DFT results

Q: What does DFT-HSE06 give for GaRhZr₄ (I422, No. 97) (remark: doubtful: it includes the strain energy of another functional's geometry)?
A: The enthalpy of formation is -0.57 eV atom⁻¹.

Task: estimate the DFT-PBEsol result for Cd₄Mg₂S₂SeTe₃ (C2, No. 5).
Answer: enthalpy of formation -0.57 eV atom⁻¹

Task: estimate the MACE-MPA-0 (machine-learned potential) result for wurtz-stannite Ag₂CdS₄Si.
Answer: enthalpy of formation -0.47 eV atom⁻¹

Task: estimate the DFT-HSE06 result for As₅In₆P (R3, No. 146).
Answer: enthalpy of formation -0.36 eV atom⁻¹

Q: What does DFT-PBEsol give for NiRu₄Si₅ (C2/m, No. 12)?
A: The enthalpy of formation is -0.59 eV atom⁻¹.

Task: estimate the DFT-HSE06 result for Pd₄ScSn₂Y (R3̄m, No. 166) (remark: doubtful: it includes the strain energy of another functional's geometry).
Answer: enthalpy of formation -1.07 eV atom⁻¹

Task: estimate the rVV10 result for Ge₃S₄Se₄Sn (P222, No. 16).
Answer: enthalpy of formation -0.26 eV atom⁻¹

Task: estimate the r2SCAN+SOC result for BiCl₆Li₂Rb (R3̄, No. 148) (remark: doubtful: it includes the strain energy of another functional's geometry).
Answer: enthalpy of formation -1.72 eV atom⁻¹

Q: What does DFT-PBEsol give for Mo₂O₆V (P4₂/mnm, No. 136) (remark: doubtful)?
A: The enthalpy of formation is -2.14 eV atom⁻¹.

Q: What does PET-MAD-S 1.6 (machine-learned potential) give for Ag₄LaMg₅ (P4/mmm, No. 123)?
A: The enthalpy of formation is -0.20 eV atom⁻¹.

Task: estimate the PET-MAD-S 1.6+D3(BJ) (machine-learned potential) result for C₃Si₂Ti (P3m1, No. 156).
Answer: enthalpy of formation -0.27 eV atom⁻¹

Q: What does SevenNet-l3i5 (machine-learned potential) give for Mn₄P₂Sc (P4₂/mnm, No. 136)?
A: The enthalpy of formation is -0.73 eV atom⁻¹.